Calculated properties

1. beta-TaNO (P21/c): HSE06+BSE 589 nm refractive index with excitonic contributions included 2.946
2. tetragonal ZrO2, +3% [100]/[001] shear strain: HSE06+BSE 589 nm refractive index with excitonic contributions included 2.338 [measured: ZrO2 (tetragonal, P42/nmc): refractive index = 2.05 (film, visible region, approximate)]
3. AlB3N4 (P-43m), ε_[111] = +1.5%, uniaxial: HSE06+BSE 589 nm refractive index with excitonic contributions included 2.151
4. Y2O2S (P63/mmc): HSE06+BSE 589 nm refractive index with excitonic contributions included 2.275 [measured: Y2O2S (P-3m1): refractive index = 2.15]